First-principles data

At the DFT-PBEsol level, N6TaTiZr4 (Amm2, no. 38) shows a V/N of 11 A^3/atom. According to DFT (LDA), AlLaZn3 (I4mm, no. 107) has a ΔEf of -0.4 eV/atom. At the HSE03 level, Co2Cu3Pt2 (C2/m, no. 12) shows a magnetization M of 0.7 μ_B/atom. According to PET-OMat-S (machine-learned potential), Cd3Se4Sn (I4/mmm, no. 139) (remark: without LO-TO splitting) has a maximum zone-center phonon frequency (no LO-TO splitting) of 137 cm^-1. According to DFT-r2SCAN, Ta5Zr2 (I4/mmm, no. 139) has a mass density of 13.21 g/cc, an average distance from each atom to its closest neighbor of 2.884 angstrom, an a-axis lattice constant of 3.339 angstrom, a cell length c of 24.52 angstrom and a mean distance d_avg of the 8 nearest atoms from the Zr site of 3.097 angstrom. According to DFT-HSE06, Rb2MoOCl5 (I4mm) (-1% biaxial strain in the (110) plane) has a largest local spin magnetic moment μ_spin of 0.388 μB. According to SevenNet-l3i5 (machine-learned potential), F6NaRe (R-3m, no. 166) has a V/N of 15 A^3/atom. According to PBE0, hafnium titanate (HfTiO4) (P-4m2, no. 115) (in the HfSnO4 lattice) has a calculated band gap of 4.4 eV. In the lab, HfTiO4 (orthorhombic, Pbcn) shows an optical gap of 3.42 eV (film, annealed, indirect allowed transition, XPS Hf:Ti 0.38:0.62, optical absorption). At the HSE06+BSE level, Na2O6SeZr (R-3, no. 148) (under biaxial strain of -1% in the (0001) plane) shows an electron–hole binding energy of the lowest direct excitonic state of 0.536 eV and a n(589 nm) with excitonic effects of 2.027. At the PET-MAD-S 1.6 (machine-learned potential) level, Cs3NbO2S2 (Imm2) (remark: doubtful: it relaxed to a cell whose proportions differ from the given one's by over 8%) shows a lowest Γ-point phonon frequency excluding acoustic modes (imaginary reported as negative) of -39.94 cm^-1. At the DFT-HSE06 level, Bi2Fr9Sb (Immm, no. 71) (under biaxial strain of -0.75% in the (010) plane) shows a calculated min. direct gap of 0.466 eV, a total energy per atom referenced to zero strain of 0.106 meV atom⁻¹ and a mean in-plane stress σ∥ (positive = tensile) of -0.042 GPa. According to r2SCAN+D3(BJ), elemental fluorine (F) (C2/m, no. 12) (remark: doubtful) has a V/N of 14 A^3/atom. According to BEEF-vdW, CaLaTe4Y2 (P2/m, no. 10) ([001] axis strained uniaxially by +0.8%) has a V/N of 32 A^3/atom. According to DFT-PBEsol, Ag2AuBa3Mg6Pt3 (Fmm2, no. 42) (under biaxial strain of +1.5% in the (010) plane) (remark: doubtful: the average over energy may be far from the value at the Fermi level itself, and can even change the other way) has a N(E) within ~0.4 eV of EF of 0.434 states/eV per atom. According to DFT-r2SCAN, As2GaIn3NP (Cm, no. 8) has a ΔEf of -0.3 eV/atom. According to HISS, C4MoV3 (Imma, no. 74) has a calculated band gap of 0.0 eV. At the mBJ level, Ga2HgSSe3 (P1, no. 1) shows an average electron effective mass of 0.21 m_e. According to optB86b-vdW, SiTi3 (Fm-3m, no. 225) has a V/N of 15 A^3/atom. At the DFT-PBEsol level, GaNb6Pt (Pm-3, no. 200) shows a ΔEf of -0.3 eV/atom. At the PBEsol+DMFT level, AgHfTi (I4mm, no. 107) shows a largest local d moment surviving at long times in the paramagnet of 0.101 μB, a maximum short-time (τ = 0) d-shell moment of 1.651 μB and a mass enhancement factor of 1.093. At the MS2 level, Ba2CaO6Ta (C2/m, no. 12) (under biaxial strain of +1% in the (001) plane) shows a N(E) within ~0.2 eV of EF of 0.899 states/eV per atom. At the DFT-HSE06 level, La4O8Pt (Cmmm, no. 65) (P = 3 GPa) shows a V/N of 14 A^3/atom. According to GLLB-SC, Bi2Te3 (P-3m1) (+2% biaxial strain in the (0001) plane, other dimensions held) has a calculated min. direct gap of 1.243 eV. Experiment gives unstrained Bi2Te3 (R-3m) a smallest direct gap of 0.18 eV. At the HSE12s level, S7SeSn2Ta2 (P3m1, no. 156) (P = 0.5 GPa) shows a calculated band gap of 0.0 eV.